Relaxed structures from a DFT study of these cases:
- atomic B on the Si-terminated C49-TiSi2(021) surface; axes a < c < b, 1.2 B atoms/nm²
- subsurface interstitial B under the Si-terminated C49-TiSi2(021) surface; axes a < c < b, 1.2 B atoms/nm²
- inward diffusion of B at the Si-terminated C49-TiSi2(021) surface; axes a < c < b, 1.2 B atoms/nm²
- outward diffusion of B at the Si-terminated C49-TiSi2(021) surface; axes a < c < b, 1.2 B atoms/nm²
- the transition state for diffusion of B into the Si-terminated C49-TiSi2(021) surface; axes a < c < b, 1.2 B atoms/nm²

They can include metastable forms, forms that only their symmetry keeps from distorting, and reference structures, such as a clean host or a free molecule. Many lattices were held, and may come from another functional. Learned potentials proposed many of the starting structures, and made any amorphous part.

A slab (1 B, 48 Si and 24 Ti atoms), relaxed in rev-vdW-DF2 with the first 24 atoms held:
73
Lattice="9.3262 0 0 -3.2944 8.7249 0 0 0 25.3" pbc="T T F"
Si 5.663 0.383 5.5
Si 7.674 3.291 5.5
Si 0.358 6.2 5.5
Si 3.088 2.163 5.871
Si 5.099 5.072 5.871
Si -2.217 7.98 5.871
Ti 8.273 0.728 6.526
Ti 0.958 3.636 6.526
Ti 2.968 6.545 6.526
Ti 5.544 2.615 6.798
Ti -1.771 5.523 6.798
Ti 0.239 8.431 6.798
Si 1.403 1.179 7.454
Si 3.414 4.087 7.454
Si 5.425 6.996 7.454
Si 6.144 0.051 7.824
Si 8.154 2.959 7.824
Si 0.839 5.868 7.824
Si 4.296 1.328 8.66
Si 6.307 4.237 8.66
Si -1.009 7.145 8.66
Si 9.037 0.2 9.031
Si 1.721 3.109 9.031
Si 3.732 6.017 9.031
Ti 6.915 1.667 9.7
Ti -0.401 4.576 9.704
Ti 1.61 7.483 9.704
Ti 2.175 0.647 10.007
Ti 4.185 3.554 10.009
Ti 6.195 6.461 10.007
Si 0.047 2.118 10.629
Si 2.059 5.024 10.634
Si 4.067 7.933 10.629
Si 4.775 0.995 10.986
Si 6.788 3.906 10.986
Si -0.529 6.813 10.987
Si 2.954 2.254 11.877
Si 4.967 5.165 11.877
Si -2.359 8.078 11.861
Si 7.672 1.143 12.219
Si 0.359 4.058 12.222
Si 2.363 6.956 12.222
Ti 5.551 2.61 12.843
Ti -1.768 5.519 12.845
Ti 0.244 8.43 12.845
Ti 0.807 1.585 13.142
Ti 2.822 4.497 13.145
Ti 4.834 7.411 13.142
Si 5.992 0.148 13.8
Si 8.01 3.067 13.8
Si 0.679 5.978 13.825
Si 3.496 1.882 14.218
Si 5.506 4.79 14.218
Si -1.847 7.724 14.192
Si 8.933 0.272 15.045
Si 1.634 3.167 14.993
Si 3.646 6.078 14.993
Si 6.292 2.098 15.432
Si -1.036 5.007 15.457
Si 0.982 7.926 15.457
Ti 2.139 0.659 16.04
Ti 4.139 3.586 16.033
Ti 6.171 6.492 16.041
Ti -0.538 2.536 16.247
Ti 1.494 5.415 16.248
Ti 3.469 8.332 16.247
Si 4.716 1.09 16.999
Si 6.678 3.928 16.999
Si -0.472 6.775 17.15
Si 1.818 3.026 17.314
Si 3.843 5.956 17.314
Si 9.08 0.171 17.479
B -1.981 7.817 17.548

A slab (1 B, 48 Si and 24 Ti atoms), relaxed in rev-vdW-DF2 with the first 24 atoms held:
73
Lattice="9.3262 0 0 -3.2944 8.7249 0 0 0 25.3" pbc="T T F"
Si 5.663 0.383 5.5
Si 7.674 3.291 5.5
Si 0.358 6.2 5.5
Si 3.088 2.163 5.871
Si 5.099 5.072 5.871
Si -2.217 7.98 5.871
Ti 8.273 0.728 6.526
Ti 0.958 3.636 6.526
Ti 2.968 6.545 6.526
Ti 5.544 2.615 6.798
Ti -1.771 5.523 6.798
Ti 0.239 8.431 6.798
Si 1.403 1.179 7.454
Si 3.414 4.087 7.454
Si 5.425 6.996 7.454
Si 6.144 0.051 7.824
Si 8.154 2.959 7.824
Si 0.839 5.868 7.824
Si 4.296 1.328 8.66
Si 6.307 4.237 8.66
Si -1.009 7.145 8.66
Si 9.037 0.2 9.031
Si 1.721 3.109 9.031
Si 3.732 6.017 9.031
Ti 6.913 1.668 9.713
Ti -0.399 4.578 9.706
Ti 1.608 7.481 9.706
Ti 2.17 0.646 10.009
Ti 4.185 3.555 10.011
Ti 6.194 6.466 10.009
Si 0.045 2.12 10.631
Si 2.063 5.022 10.625
Si 4.065 7.934 10.631
Si 4.766 0.991 10.986
Si 6.788 3.916 10.986
Si -0.532 6.815 10.991
Si 2.945 2.26 11.87
Si 4.958 5.172 11.87
Si -2.356 8.077 11.876
Si 7.67 1.145 12.223
Si 0.373 4.067 12.205
Si 2.358 6.94 12.205
Ti 5.528 2.626 12.817
Ti -1.762 5.521 12.858
Ti 0.244 8.424 12.858
Ti 0.816 1.591 13.149
Ti 4.831 7.4 13.149
Ti 2.816 4.501 13.157
Si 5.975 0.106 13.801
Si 8.043 3.098 13.801
Si 0.686 5.973 13.836
Si 3.453 1.899 14.214
Si 5.475 4.824 14.214
Si -1.827 7.711 14.221
Si 8.933 0.272 15.02
Si 1.595 3.173 15.028
Si 3.628 6.112 15.028
Si 6.332 2.071 15.147
Si -1.033 4.994 15.495
Si 0.995 7.928 15.495
Ti 4.15 3.579 16.019
Ti 2.114 0.676 16.051
Ti 6.147 6.509 16.051
Ti -0.621 2.486 16.273
Ti 1.479 5.425 16.292
Ti 3.488 8.428 16.273
Si -0.623 6.878 17.03
B 6.004 2.297 17.065
Si 4.461 1.05 17.155
Si 6.626 4.182 17.156
Si 1.817 3.012 17.344
Si 3.856 5.962 17.345
Si 9.167 0.11 17.359

A slab (1 B, 48 Si and 24 Ti atoms), relaxed in rev-vdW-DF2 with the first 24 atoms held:
73
Lattice="9.3262 0 0 -3.2944 8.7249 0 0 0 25.3" pbc="T T F"
Si 5.663 0.383 5.5
Si 7.674 3.291 5.5
Si 0.358 6.2 5.5
Si 3.088 2.163 5.871
Si 5.099 5.072 5.871
Si -2.217 7.98 5.871
Ti 8.273 0.728 6.526
Ti 0.958 3.636 6.526
Ti 2.968 6.545 6.526
Ti 5.544 2.615 6.798
Ti -1.771 5.523 6.798
Ti 0.239 8.431 6.798
Si 1.403 1.179 7.454
Si 3.414 4.087 7.454
Si 5.425 6.996 7.454
Si 6.144 0.051 7.824
Si 8.154 2.959 7.824
Si 0.839 5.868 7.824
Si 4.296 1.328 8.66
Si 6.307 4.237 8.66
Si -1.009 7.145 8.66
Si 9.037 0.2 9.031
Si 1.721 3.109 9.031
Si 3.732 6.017 9.031
Ti 6.907 1.666 9.712
Ti -0.405 4.578 9.707
Ti 1.608 7.492 9.712
Ti 2.167 0.634 9.997
Ti 4.194 3.565 9.997
Ti 6.198 6.461 10.02
Si 0.038 2.125 10.616
Si 2.047 5.03 10.616
Si 4.068 7.933 10.636
Si 4.76 1.008 10.998
Si 6.783 3.893 10.999
Si -0.519 6.821 10.999
Si 2.877 2.309 11.737
Si 4.974 5.148 11.886
Si -2.332 8.07 11.886
Si 7.675 1.158 12.222
Si 0.333 4.068 12.223
Si 2.354 6.953 12.222
Ti 5.517 2.575 12.9
Ti -1.762 5.517 12.862
Ti 0.267 8.471 12.901
Ti 0.787 1.602 13.127
Ti 2.801 4.514 13.127
Ti 4.853 7.391 13.151
Si 6.089 0.089 13.76
Si 7.985 3.055 13.843
Si 0.69 5.993 13.844
Si 3.203 2.085 14.007
Si 5.52 4.779 14.232
Si -1.794 7.69 14.232
Si 8.977 0.263 15.004
B 4.664 1.074 14.964
Si 1.501 3.261 15.009
Si 3.652 6.051 15.004
Si -1.04 5.018 15.503
Si 6.365 2.166 15.654
Si 0.949 7.823 15.654
Ti 2.201 0.734 15.946
Ti 4.113 3.499 15.946
Ti 6.143 6.499 16.022
Ti -0.523 2.503 16.291
Ti 1.495 5.422 16.291
Ti 3.523 8.31 16.253
Si 6.675 4.061 17.133
Si -0.714 6.863 17.133
Si 4.696 1.053 17.165
Si 9.228 0.102 17.319
Si 1.876 3.001 17.317
Si 3.891 5.873 17.319

A slab (1 B, 48 Si and 24 Ti atoms), relaxed in rev-vdW-DF2 with the first 24 atoms held:
73
Lattice="9.3262 0 0 -3.2944 8.7249 0 0 0 25.3" pbc="T T F"
Si 5.663 0.383 5.5
Si 7.674 3.291 5.5
Si 0.358 6.2 5.5
Si 3.088 2.163 5.871
Si 5.099 5.072 5.871
Si -2.217 7.98 5.871
Ti 8.273 0.728 6.526
Ti 0.958 3.636 6.526
Ti 2.968 6.545 6.526
Ti 5.544 2.615 6.798
Ti -1.771 5.523 6.798
Ti 0.239 8.431 6.798
Si 1.403 1.179 7.454
Si 3.414 4.087 7.454
Si 5.425 6.996 7.454
Si 6.144 0.051 7.824
Si 8.154 2.959 7.824
Si 0.839 5.868 7.824
Si 4.296 1.328 8.66
Si 6.307 4.237 8.66
Si -1.009 7.145 8.66
Si 9.037 0.2 9.031
Si 1.721 3.109 9.031
Si 3.732 6.017 9.031
Ti 6.931 1.669 9.706
Ti -0.397 4.559 9.706
Ti 1.608 7.485 9.719
Ti 2.177 0.644 10.008
Ti 4.186 3.561 10.009
Ti 6.19 6.46 10.009
Si 0.06 2.107 10.645
Si 2.058 5.022 10.638
Si 4.071 7.934 10.638
Si 4.796 1.025 10.97
Si 6.783 3.907 10.985
Si -0.549 6.784 10.969
Si 2.957 2.27 11.854
Si 4.965 5.164 11.894
Si -2.363 8.065 11.854
Si 7.682 1.148 12.248
Si 0.356 4.041 12.248
Si 2.384 6.948 12.242
Ti 5.557 2.622 12.835
Ti -1.774 5.508 12.835
Ti 0.276 8.405 12.759
Ti 0.833 1.573 13.205
Ti 2.809 4.478 13.164
Ti 4.846 7.423 13.164
Si 5.991 0.164 13.812
Si 8 3.066 13.836
Si 0.679 5.969 13.812
Si 3.5 2.017 14.24
Si -1.935 7.645 14.24
Si 5.495 4.798 14.252
B 2.71 0.275 14.614
Si 3.619 6.095 15.007
Si 8.878 0.276 15.085
Si 1.594 3.23 15.085
Si 6.229 2.136 15.486
Si -1.081 5.051 15.486
Si 0.891 7.98 15.613
Ti 4.098 3.66 16.093
Ti 6.066 6.507 16.094
Ti -0.595 2.56 16.284
Ti 1.407 5.502 16.25
Ti 3.392 8.373 16.251
Ti 2.012 0.76 16.542
Si 4.728 1.134 17.148
Si 6.669 3.986 17.066
Si -0.675 6.809 17.148
Si 3.753 6.002 17.348
Si 8.961 0.134 17.425
Si 1.757 3.203 17.425

A slab (1 B, 48 Si and 24 Ti atoms), relaxed in rev-vdW-DF2 with the first 24 atoms held:
73
Lattice="9.3262 0 0 -3.2944 8.7249 0 0 0 25.3" pbc="T T F"
Si 5.663 0.383 5.5
Si 7.674 3.291 5.5
Si 0.358 6.2 5.5
Si 3.088 2.163 5.871
Si 5.099 5.072 5.871
Si -2.217 7.98 5.871
Ti 8.273 0.728 6.526
Ti 0.958 3.636 6.526
Ti 2.968 6.545 6.526
Ti 5.544 2.615 6.798
Ti -1.771 5.523 6.798
Ti 0.239 8.431 6.798
Si 1.403 1.179 7.454
Si 3.414 4.087 7.454
Si 5.425 6.996 7.454
Si 6.144 0.051 7.824
Si 8.154 2.959 7.824
Si 0.839 5.868 7.824
Si 4.296 1.328 8.66
Si 6.307 4.237 8.66
Si -1.009 7.145 8.66
Si 9.037 0.2 9.031
Si 1.721 3.109 9.031
Si 3.732 6.017 9.031
Ti 6.913 1.669 9.705
Ti -0.4 4.575 9.699
Ti 1.607 7.485 9.705
Ti 2.172 0.645 10.009
Ti 4.185 3.556 10.009
Ti 6.195 6.463 10.012
Si 0.045 2.115 10.626
Si 2.058 5.028 10.626
Si 4.065 7.935 10.644
Si 4.778 0.995 10.986
Si 6.789 3.909 10.99
Si -0.532 6.81 10.99
Si 2.949 2.259 11.865
Si 4.965 5.165 11.879
Si -2.352 8.072 11.879
Si 7.68 1.152 12.219
Si 0.368 4.044 12.19
Si 2.362 6.949 12.219
Ti 5.559 2.612 12.846
Ti 0.247 8.418 12.846
Ti -1.767 5.52 12.868
Ti 0.813 1.584 13.134
Ti 2.826 4.496 13.134
Ti 4.831 7.405 13.156
Si 6.001 0.15 13.797
Si 8.021 3.138 13.855
Si 0.624 5.929 13.855
Si 3.487 1.888 14.195
Si 5.483 4.795 14.226
Si -1.822 7.718 14.226
Si 8.946 0.295 15.022
Si 1.622 3.177 15
B -0.849 4.885 15.007
Si 3.61 6.068 15.022
Si 6.317 2.093 15.393
Si 1 7.892 15.393
Ti 2.137 0.719 16.023
Ti 4.104 3.564 16.023
Ti 6.167 6.482 16.022
Ti -0.539 2.613 16.239
Ti 1.386 5.398 16.239
Ti 3.491 8.332 16.269
Si 4.7 1.048 16.991
Si -1.146 5.089 16.993
Si -0.47 7.316 17.25
Si 9.161 0.127 17.337
Si 1.858 3.013 17.349
Si 6.336 3.668 17.252
Si 3.843 5.926 17.336

A slab (1 B, 48 Si and 24 Ti atoms), relaxed in rev-vdW-DF2 with the first 24 atoms held:
73
Lattice="9.3262 0 0 -3.2944 8.7249 0 0 0 25.3" pbc="T T F"
Si 5.663 0.383 5.5
Si 7.674 3.291 5.5
Si 0.358 6.2 5.5
Si 3.088 2.163 5.871
Si 5.099 5.072 5.871
Si -2.217 7.98 5.871
Ti 8.273 0.728 6.526
Ti 0.958 3.636 6.526
Ti 2.968 6.545 6.526
Ti 5.544 2.615 6.798
Ti -1.771 5.523 6.798
Ti 0.239 8.431 6.798
Si 1.403 1.179 7.454
Si 3.414 4.087 7.454
Si 5.425 6.996 7.454
Si 6.144 0.051 7.824
Si 8.154 2.959 7.824
Si 0.839 5.868 7.824
Si 4.296 1.328 8.66
Si 6.307 4.237 8.66
Si -1.009 7.145 8.66
Si 9.037 0.2 9.031
Si 1.721 3.109 9.031
Si 3.732 6.017 9.031
Ti 6.908 1.672 9.72
Ti -0.386 4.577 9.742
Ti 1.614 7.469 9.742
Ti 4.252 3.508 9.857
Ti 2.163 0.646 10.014
Ti 6.191 6.473 10.014
Si 0.035 2.131 10.668
Si 2.034 5.041 10.699
Si 4.05 7.94 10.668
Si 4.762 0.985 11.002
Si 6.792 3.921 11.002
Si -0.571 6.842 11.022
B 3.5 4.028 11.682
Si 2.872 2.205 11.949
Si 4.983 5.259 11.949
Si -2.404 8.109 11.909
Si 7.608 1.188 12.261
Si 0.265 4.092 12.314
Si 2.297 7.031 12.314
Ti 5.454 2.677 12.879
Ti -1.855 5.555 12.895
Ti 0.18 8.498 12.895
Ti 0.725 1.624 13.212
Ti 4.768 7.473 13.212
Ti 2.644 4.62 13.442
Si 5.925 0.224 13.879
Si 7.915 3.103 13.879
Si 0.561 6.06 13.889
Si -1.89 7.754 14.271
Si 3.442 1.899 14.352
Si 5.471 4.835 14.352
Si 8.878 0.31 15.078
Si 1.541 3.147 15.14
Si 3.632 6.172 15.14
Si 6.187 2.171 15.562
Si -1.115 5.051 15.56
Si 0.913 7.984 15.56
Ti 2.037 0.713 16.112
Ti 4.044 3.652 16.122
Ti 6.085 6.568 16.112
Ti -0.647 2.562 16.343
Ti 1.411 5.472 16.317
Ti 3.406 8.426 16.343
Si 4.601 1.125 17.124
Si 6.605 4.023 17.124
Si -0.674 6.914 17.101
Si 9.069 0.178 17.405
Si 1.737 3.067 17.451
Si 3.776 6.017 17.451

A slab (1 B, 48 Si and 24 Ti atoms), relaxed in rev-vdW-DF2 with the first 24 atoms held:
73
Lattice="9.3262 0 0 -3.2944 8.7249 0 0 0 25.3" pbc="T T F"
Si 5.663 0.383 5.5
Si 7.674 3.291 5.5
Si 0.358 6.2 5.5
Si 3.088 2.163 5.871
Si 5.099 5.072 5.871
Si -2.217 7.98 5.871
Ti 8.273 0.728 6.526
Ti 0.958 3.636 6.526
Ti 2.968 6.545 6.526
Ti 5.544 2.615 6.798
Ti -1.771 5.523 6.798
Ti 0.239 8.431 6.798
Si 1.403 1.179 7.454
Si 3.414 4.087 7.454
Si 5.425 6.996 7.454
Si 6.144 0.051 7.824
Si 8.154 2.959 7.824
Si 0.839 5.868 7.824
Si 4.296 1.328 8.66
Si 6.307 4.237 8.66
Si -1.009 7.145 8.66
Si 9.037 0.2 9.031
Si 1.721 3.109 9.031
Si 3.732 6.017 9.031
Ti 6.917 1.665 9.717
Ti -0.38 4.604 9.763
Ti 1.59 7.454 9.763
Ti 2.166 0.665 10.026
Ti 4.201 3.543 10.033
Ti 6.174 6.464 10.026
Si 0.042 2.108 10.627
Si 2.137 4.97 10.571
Si 4.074 7.941 10.627
Si -0.719 6.945 10.916
Si 4.781 0.996 11
Si 6.789 3.9 11
Si 2.972 2.24 11.916
Si 4.986 5.153 11.916
B 0.765 5.918 11.897
Si -2.428 8.126 11.906
Si 7.664 1.149 12.254
Si 0.309 3.906 12.288
Si 2.486 7.055 12.288
Ti -1.707 5.528 12.85
Ti 0.257 8.369 12.85
Ti 5.555 2.607 12.876
Ti 2.794 4.516 13.146
Ti 0.821 1.586 13.177
Ti 4.838 7.397 13.177
Si 5.991 0.178 13.89
Si 7.981 3.057 13.89
Si 0.642 6.004 14.02
Si -1.817 7.704 14.243
Si 3.51 1.865 14.255
Si 5.527 4.782 14.255
Si 8.942 0.266 15.036
Si 1.647 3.163 15.034
Si 3.654 6.067 15.034
Si 6.271 2.112 15.559
Si -1.061 4.997 15.575
Si 0.982 7.952 15.575
Ti 2.11 0.685 16.046
Ti 4.127 3.594 16.042
Ti 6.136 6.509 16.046
Ti -0.533 2.519 16.302
Ti 1.49 5.417 16.311
Ti 3.487 8.334 16.302
Si 4.68 1.088 17.126
Si 6.667 3.962 17.126
Si -0.633 6.885 17.094
Si 9.163 0.113 17.354
Si 1.851 3.012 17.356
Si 3.868 5.929 17.356

A slab (1 B, 48 Si and 24 Ti atoms), relaxed in rev-vdW-DF2 with the first 24 atoms held:
73
Lattice="9.3262 0 0 -3.2944 8.7249 0 0 0 25.3" pbc="T T F"
Si 5.663 0.383 5.5
Si 7.674 3.291 5.5
Si 0.358 6.2 5.5
Si 3.088 2.163 5.871
Si 5.099 5.072 5.871
Si -2.217 7.98 5.871
Ti 8.273 0.728 6.526
Ti 0.958 3.636 6.526
Ti 2.968 6.545 6.526
Ti 5.544 2.615 6.798
Ti -1.771 5.523 6.798
Ti 0.239 8.431 6.798
Si 1.403 1.179 7.454
Si 3.414 4.087 7.454
Si 5.425 6.996 7.454
Si 6.144 0.051 7.824
Si 8.154 2.959 7.824
Si 0.839 5.868 7.824
Si 4.296 1.328 8.66
Si 6.307 4.237 8.66
Si -1.009 7.145 8.66
Si 9.037 0.2 9.031
Si 1.721 3.109 9.031
Si 3.732 6.017 9.031
Ti 6.912 1.681 9.69
Ti -0.401 4.576 9.71
Ti 1.596 7.481 9.691
Ti 2.179 0.637 10.014
Ti 4.195 3.554 10.014
Ti 6.188 6.468 10.036
Si 0.059 2.108 10.634
Si 2.07 5.017 10.635
Si 4.05 7.946 10.572
Si 4.787 0.988 10.998
Si 6.78 3.915 10.986
Si -0.541 6.816 10.986
Si 2.969 2.245 11.878
Si 5 5.118 11.959
Si -2.295 8.056 11.96
Si 7.665 1.163 12.193
Si 0.365 4.045 12.225
Si 2.346 6.96 12.193
Ti 5.567 2.633 12.859
Ti -1.775 5.525 12.887
Ti 0.229 8.402 12.86
Ti 4.777 7.444 12.98
Ti 0.837 1.575 13.149
Ti 2.845 4.477 13.15
Si 6.017 0.139 13.785
Si 8.061 3.005 13.804
Si 0.765 5.937 13.805
Si 3.535 1.854 14.22
Si 5.928 4.557 14.625
B 5.993 6.603 14.56
Si -1.44 7.384 14.626
Si 9.144 0.013 15.001
Si 1.704 3.12 15.007
Si 3.944 5.985 15
Si 6.36 2.004 15.482
Si 1.1 7.884 15.483
Si -0.886 4.911 15.556
Ti 2.223 0.658 16.082
Ti 4.189 3.506 16.082
Ti -0.461 2.407 16.19
Ti 1.606 5.397 16.191
Ti 3.556 8.289 16.229
Ti 6.253 6.425 16.717
Si 4.778 0.995 17.065
Si 6.821 3.84 17.083
Si -0.453 6.803 17.084
Si 1.858 3.011 17.335
Si 9.166 0.163 17.383
Si 3.813 5.91 17.382

A slab (1 B, 48 Si and 24 Ti atoms), relaxed in rev-vdW-DF2 with the first 24 atoms held:
73
Lattice="9.3262 0 0 -3.2944 8.7249 0 0 0 25.3" pbc="T T F"
Si 5.663 0.383 5.5
Si 7.674 3.291 5.5
Si 0.358 6.2 5.5
Si 3.088 2.163 5.871
Si 5.099 5.072 5.871
Si -2.217 7.98 5.871
Ti 8.273 0.728 6.526
Ti 0.958 3.636 6.526
Ti 2.968 6.545 6.526
Ti 5.544 2.615 6.798
Ti -1.771 5.523 6.798
Ti 0.239 8.431 6.798
Si 1.403 1.179 7.454
Si 3.414 4.087 7.454
Si 5.425 6.996 7.454
Si 6.144 0.051 7.824
Si 8.154 2.959 7.824
Si 0.839 5.868 7.824
Si 4.296 1.328 8.66
Si 6.307 4.237 8.66
Si -1.009 7.145 8.66
Si 9.037 0.2 9.031
Si 1.721 3.109 9.031
Si 3.732 6.017 9.031
Ti 6.915 1.67 9.707
Ti -0.404 4.575 9.707
Ti 1.605 7.487 9.707
Ti 2.178 0.644 10.01
Ti 4.185 3.559 10.008
Ti 6.191 6.461 10.008
Si 0.048 2.116 10.622
Si 2.06 5.035 10.618
Si 4.059 7.927 10.618
Si 4.787 1.007 10.996
Si 6.784 3.906 10.992
Si -0.535 6.799 10.996
Si 2.964 2.261 11.862
Si 4.957 5.17 11.858
Si -2.352 8.062 11.862
Si 7.647 1.131 12.208
Si 0.36 4.081 12.208
Si 2.354 6.969 12.229
Ti 0.254 8.421 12.846
Ti 5.543 2.67 12.886
Ti -1.823 5.504 12.886
Ti 0.841 1.568 13.122
Ti 2.816 4.501 13.125
Ti 4.827 7.409 13.125
Si 8.148 2.964 13.736
Si 5.999 0.18 13.838
Si 0.667 5.958 13.839
B 5.058 5.1 13.907
Si 3.486 1.874 14.196
Si -1.805 7.711 14.196
Si 6.488 4.112 14.862
Si 8.945 0.251 14.979
Si 1.641 3.176 14.979
Si 3.623 6.092 14.969
Si 0.974 7.923 15.477
Si 6.231 1.947 15.774
Si -0.905 5.116 15.777
Ti 4.183 3.638 15.878
Ti 6.117 6.435 15.878
Ti 2.117 0.686 16.003
Ti -0.505 2.498 16.243
Ti 1.541 5.432 16.261
Ti 3.505 8.273 16.261
Si 4.534 1.009 17.156
Si -0.626 7.038 17.157
Si 9.191 0.046 17.293
Si 1.92 3.019 17.293
Si 6.654 3.995 17.272
Si 3.93 5.88 17.29

A slab (1 B, 48 Si and 24 Ti atoms), relaxed in rev-vdW-DF2 with the first 24 atoms held:
73
Lattice="9.3262 0 0 -3.2944 8.7249 0 0 0 25.3" pbc="T T F"
Si 5.663 0.383 5.5
Si 7.674 3.291 5.5
Si 0.358 6.2 5.5
Si 3.088 2.163 5.871
Si 5.099 5.072 5.871
Si -2.217 7.98 5.871
Ti 8.273 0.728 6.526
Ti 0.958 3.636 6.526
Ti 2.968 6.545 6.526
Ti 5.544 2.615 6.798
Ti -1.771 5.523 6.798
Ti 0.239 8.431 6.798
Si 1.403 1.179 7.454
Si 3.414 4.087 7.454
Si 5.425 6.996 7.454
Si 6.144 0.051 7.824
Si 8.154 2.959 7.824
Si 0.839 5.868 7.824
Si 4.296 1.328 8.66
Si 6.307 4.237 8.66
Si -1.009 7.145 8.66
Si 9.037 0.2 9.031
Si 1.721 3.109 9.031
Si 3.732 6.017 9.031
Ti 6.912 1.668 9.711
Ti -0.403 4.577 9.711
Ti 1.599 7.491 9.693
Ti 2.173 0.647 10.026
Ti 4.177 3.553 10.015
Ti 6.194 6.47 10.015
Si 0.054 2.112 10.616
Si 2.048 4.997 10.627
Si 4.09 7.952 10.627
Si 4.759 1.016 10.993
Si 6.781 3.908 10.99
Si -0.554 6.822 10.993
Si 2.953 2.266 11.916
Si 4.946 5.177 11.861
Si -2.361 8.07 11.916
Si 2.371 6.958 12.047
Si 7.695 1.155 12.203
Si 0.353 4.026 12.203
Ti 5.532 2.657 12.851
Ti -1.815 5.519 12.851
Ti 0.271 8.41 12.874
Ti 0.805 1.593 13.154
Ti 2.824 4.55 13.2
Ti 4.783 7.384 13.2
Si 6.047 0.399 13.816
Si 7.999 3.066 13.836
Si 0.479 5.835 13.816
Si 5.413 4.855 14.211
Si 3.506 1.858 14.262
Si -1.783 7.697 14.262
Si 2.395 6.941 14.388
Si 8.955 0.262 15.015
Si 1.634 3.163 15.015
B 3.921 5.886 15.204
Si 6.289 2.132 15.528
Si -1.056 4.997 15.529
Ti 4.129 3.608 16.027
Ti 6.125 6.496 16.027
Ti 2.076 0.714 16.062
Si 0.864 7.999 16.076
Ti 1.54 5.428 16.216
Ti 3.508 8.276 16.216
Ti -0.534 2.518 16.296
Si 6.661 3.991 17.076
Si 4.783 1.254 17.217
Si -0.767 6.716 17.217
Si 9.137 0.103 17.336
Si 1.848 3.049 17.336
Si 3.879 5.915 17.268
